Calculations on a surface Ru atom (bonded to 6 Al and 4 Ru, and to C and O of the adsorbate; 0.1 Å above the adsorbate-free surface's top heavy atom; one of 3 alike) beside intact adsorbed tricarbonyl(2,3-dimethylbutadiene)ruthenium on bare RuAl(110) (coverage 1.00 per nm²) with RPBE ΔSCF on r²SCAN+rVV10 geometries (remark: its lab check passed, but had no case like this; at best metastable, as a reacted form is lower) yield a core-level Ru 3d5/2 binding-energy shift (relative to the substrate's own line) of 0.25 eV.
Calculations on a Ru atom (in C12H13Ru; bonded to 8 C, and to 3 Ru of the surface) of reacted (benzene)(1,3-cyclohexadiene)ruthenium (split into C12H13Ru (on Ru) and H (on Ru)) on pristine ruthenium (0001) substrate (areal coverage of 0.99 per square nanometer) with r²SCAN ΔSCF on r²SCAN+rVV10 geometries (remark: not checked against measurements; other products may be lower; less sure for a transition metal in a compound) yield a core-level Ru 3d5/2 binding-energy shift (relative to Ru bonded to 10 C in gaseous Ru(C6H6)(chd), after adding the adsorbate-free surface's work function) of -0.22 eV, an initial-state part of the Ru 3d5/2 shift (relative to Ru bonded to 10 C in gaseous Ru(C6H6)(chd), after adding the adsorbate-free surface's work function) of 2.19 eV and a final-state (screening) part of the Ru 3d5/2 shift (relative to Ru bonded to 10 C in gaseous Ru(C6H6)(chd), after adding the adsorbate-free surface's work function) of -2.41 eV.
With r²SCAN ΔSCF on r²SCAN+rVV10 geometries, we obtain for a Ru atom (bonded to H and 10 C) of intact adsorbed Ru(EtCp)2 on O-covered Ir(111) (0.25 ML, fcc sites, 2×2) (areal coverage of 0.98 per square nanometer) (remark: not checked against measurements; partly dissociated, with a bond stretched by over 18%; less sure for a transition metal in a compound) a core-level Ru 3d5/2 binding-energy shift (relative to Ru bonded to 10 C in gaseous Ru(EtCp)2, after adding the adsorbate-free surface's work function) of 0.92 eV, an initial-state part of the Ru 3d5/2 shift (relative to Ru bonded to 10 C in gaseous Ru(EtCp)2, after adding the adsorbate-free surface's work function) of 2.75 eV and a final-state (screening) part of the Ru 3d5/2 shift (relative to Ru bonded to 10 C in gaseous Ru(EtCp)2, after adding the adsorbate-free surface's work function) of -1.83 eV.
Calculations on a Ru atom (bonded to 7 C) of intact adsorbed tricarbonyl(2,3-dimethylbutadiene)ruthenium on Mo(110) surface with a 1/2 ML (2×1) oxygen overlayer in threefold sites (areal coverage of 0.89 per square nanometer) with r²SCAN ΔSCF on r²SCAN+rVV10 geometries (remark: not checked against measurements; at best metastable, as a reacted form is lower; less sure for a transition metal in a compound) yield a core-level Ru 3d5/2 binding-energy shift (relative to Ru bonded to 7 C in gaseous Ru(dmbd)(CO)3, after adding the adsorbate-free surface's work function) of -1.63 eV, an initial-state part of the Ru 3d5/2 shift (relative to Ru bonded to 7 C in gaseous Ru(dmbd)(CO)3, after adding the adsorbate-free surface's work function) of 0.84 eV and a final-state (screening) part of the Ru 3d5/2 shift (relative to Ru bonded to 7 C in gaseous Ru(dmbd)(CO)3, after adding the adsorbate-free surface's work function) of -2.47 eV.
With PBEsol ΔSCF on r²SCAN+rVV10 geometries, we obtain for a Ru atom (in O4Ru; bonded to 4 O, and to Si and 2 Ti of the surface) of reacted RuO4 (split into O3Ru (on Si and Ti) and O (on Si and Ti)) on clean C54-TiSi$_2$(001) (areal coverage of 0.64 per square nanometer) (remark: not checked against measurements; the thin slab distorts; the surface is metastable, as it has a lower form; other products may be lower; less sure for a transition metal in a compound) a core-level Ru 3d5/2 binding-energy shift (relative to Ru bonded to 4 O in gaseous RuO4, after adding the adsorbate-free surface's work function) of -11.34 eV.
With r²SCAN ΔSCF on r²SCAN+rVV10 geometries, we obtain for a Ru atom (bonded to 7 C, and to W of the surface) of intact adsorbed tricarbonyl(2,3-dimethylbutadiene)ruthenium on pristine tungsten (110) substrate (areal coverage of 0.88 per square nanometer) (remark: not checked against measurements; at best metastable, as a reacted form is lower; less sure for a transition metal in a compound) a core-level Ru 3d5/2 binding-energy shift (relative to Ru bonded to 7 C in gaseous Ru(dmbd)(CO)3, after adding the adsorbate-free surface's work function) of -1.71 eV, an initial-state part of the Ru 3d5/2 shift (relative to Ru bonded to 7 C in gaseous Ru(dmbd)(CO)3, after adding the adsorbate-free surface's work function) of 0.79 eV and a final-state (screening) part of the Ru 3d5/2 shift (relative to Ru bonded to 7 C in gaseous Ru(dmbd)(CO)3, after adding the adsorbate-free surface's work function) of -2.50 eV.
With PBEsol ΔSCF on r²SCAN+rVV10 geometries, we obtain for a Ru atom (in a molecule with no bond to the surface; bonded to 10 C) of intact adsorbed (benzene)(1,3-cyclohexadiene)ruthenium on amorphous SiO$_2$ with 4.1 OH groups/nm² (areal coverage of 0.69 per square nanometer) (remark: not checked against measurements; one small patch, and a learned potential made the glass; the surface is metastable, as it has a lower form; less sure for a transition metal in a compound) a core-level Ru 3d5/2 binding-energy shift (relative to Ru bonded to 10 C in gaseous Ru(C6H6)(chd)) of 0.16 eV.